Calculated properties

Calculations on neutral antisite Si on the Ge sublattice (Si_Ge) in GeSi5 (P-6m2) (48-atom simulation cell, Si-rich chemical potentials) with WC (remark: doubtful: it includes the strain energy of another functional's geometry) yield a formation energy of 0.12 eV.